Crystal & Symmetry & Case & Functional & Outer atoms move out from slab middle (O) [Å] \\
\hline
rhombohedral BaBiO3 & R-3 & (11-20) surface, ending in O over O and O & r²SCAN & -0.51 \\
monoclinic Cd$_{2}$Mn$_{3}$O$_{8}$ (110) & C2/m, monoclinic & O termination above O and Cd & r2SCAN+U & -0.06 \\